Computed values

At the r2SCAN+rVV10 level, KCu2TcBr8 (P-1) shows an electron density-of-states effective mass of 5.0 m_e, a conduction band effective density of states Nc at 300 K of 2.8e+20 per cm³, a splitting between the lowest CB and the next like-spin CB of 0.78 eV, a hole mass of 6.0 m_e, a hole density-of-states effective mass of 6.8 m_e and an effective DOS Nv (T = 300 K) of 4.5e+20 per cm³.